Calculated properties

PbIrO4 (P1)
functional: r2SCAN
average volume per atom: 12.7 Å³ per atom

Ge6Sb (R-3m)
functional: r2SCAN
average volume per atom: 25.1 Å³ per atom

Ca2FeGaO5 (Ima2)
functional: r2SCAN
bulk elastic modulus: 139 GPa

W5N6 (P6322)
functional: r2SCAN
density: 14.42 g cm⁻³
cohesive energy (E_coh): 6.76 eV atom⁻¹
electronic DOS g(E_F): 0.041 per eV per atom

InB (R-3m)
functional: r2SCAN
magnetic moment: 0.00 μB/atom

AuSnF3 (P-1)
functional: r2SCAN+rVV10
formation energy: -2.07 eV atom⁻¹

Y2TaTe5 (Pnma)
functional: r2SCAN+rVV10
average volume per atom: 28.1 Å³ per atom

Sr2FeTi2N5 (Immm), (001) surface
functional: r2SCAN
specific surface energy: 1.15 J/m^2

MgNiZrO4 (P21/c)
functional: r2SCAN+U
density: 5.18 g cm⁻³
formation energy with respect to competing phases: 51 meV atom⁻¹

CuCdO2 (Cmme)
functional: r2SCAN+U
density: 7.31 g cm⁻³
formation energy with respect to competing phases: 60 meV atom⁻¹

Cu2MoTe5 (P2)
functional: r2SCAN+rVV10
density: 6.50 g cm⁻³
formation energy with respect to competing phases: 57 meV atom⁻¹
cohesive energy (E_coh): 3.44 eV atom⁻¹
electronic DOS g(E_F): 0.24 per eV per atom

AgCo2O4 (P2/c)
functional: HSE06
magnetic moment: 0.00 μB/atom

CuFeTeO5F (Pna21)
functional: r2SCAN+U
bulk elastic modulus: 179 GPa

Cr2GeC MAX phase
functional: PBEsol
remark: the magnetic order is undecided
maximum atomic magnetic moment μ_max: 0.47 Bohr magnetons
magnetisation μ_0M: 0.00 T
Fermi-level spin polarization magnitude: 0.00 %
lowest energy among non-FM spin configurations, referenced to FM: -3 meV per magnetic atom

(H3O)Fe2O(AsF6)4F (Pmc21)
functional: r2SCAN+U+rVV10
average volume per atom: 12.0 Å³ per atom

CoNiCu3 (R3m), double counting: fixed, bands: pbesol, kelvin: 600
functional: PBEsol+DMFT at 600 K with a fixed double counting, paramagnetic
gap in the paramagnetic DMFT spectral function: 0.0 eV
effective mass enhancement from dynamical mean-field theory: 2.30
linear specific-heat coefficient γ (DMFT, per f.u.): 48.3 mJ/(mol K²)
largest long-lived local moment along one axis in paramagnetic DMFT: 1.00 Bohr magnetons
largest unscreened (instantaneous) local moment along one axis within DMFT: 1.65 Bohr magnetons

NaBeNi4Al6O18 (P21/m)
functional: r2SCAN
computed band gap: 0.97 eV

γ-Sb2O3
functional: HSE06
computed smallest direct gap: 3.72 eV
computed band gap with SOC: 3.51 eV
expt.: Sb2O3 (orthorhombic, Pccn): optical gap = 3.3 eV; Sb2O3 (phase not stated): band gap = 4.2 eV

Fe4Mo2O9 (P-1)
functional: r2SCAN+U
lowest energy among non-FM spin configurations, referenced to FM: -270 meV per magnetic atom

LuMn4C4 (I4/m)
functional: r2SCAN
formation energy: -0.11 eV atom⁻¹

Nb3P4 (Cm)
functional: r2SCAN+rVV10
average volume per atom: 15.9 Å³ per atom

YIn2N3 (Cmc21)
functional: r2SCAN
average volume per atom: 16.4 Å³ per atom

Mn2SBr2 (I-4m2)
functional: r2SCAN+rVV10
formation energy: -1.12 eV atom⁻¹

Sr7LaGe2V6O24 (R-3m)
functional: PBEsol
G-modulus: 115 GPa
Young's modulus of elasticity: 287 GPa